Calculated properties

At the HSE06 (relaxed in HSE06) level, the Cl_O defect in melt-quenched amorphous InGaZnO₄ (quench rate: 270 K/ps) (O site, original bond lengths 1.84 Å (Ga), 2.05 Å (Zn), 2.14 Å (In), 2.18 Å (Zn)) (remark: a learned potential made the glass; not checked against measurements; one site in one model; includes a lasting rearrangement of the glass) shows a Fermi level, counted upwards from the conduction band minimum, at which the ion takes two electrons and parts into a neutral O vacancy and a distant ion (charge +1) of 0.31 eV.